Computed values

Crystal	Space group	System	Method	Result	experiment
AuTeI	P21/c	-	DFT-HSE06	calculated band gap Eg 0.98 eV	optical gap = 0.9 eV (approximate value, spectral reflectance)
Ag3PS3	R3	-	r²SCANh	cell volume per atom 20.9 Å³/atom	-
ZrBe2H2	P-3m1	-	DFT-PBE	cell volume per atom 8.4 Å³/atom	-
LaLi2CsAs2	P-3m1	-	DFT-r2SCAN	net magnetization 0.00 μB per atom	-
KAlC2O6	R-3m	spin polarization neglected	DFT-r2SCAN	D_calc 2.77 g/cm^3; E_coh 5.73 eV/atom	-
MoFe2O4	Imma	-	r²SCAN+U	D_calc 5.53 g/cm^3; energy relative to competing phases 52 meV per atom	-
Ba2MnI2F4	I4/mmm	-	r²SCAN+rVV10	D_calc 4.81 g/cm^3; E_coh 4.55 eV/atom	-
ScBH	R-3m	-	DFT-PBE	E_form -0.71 eV/atom	-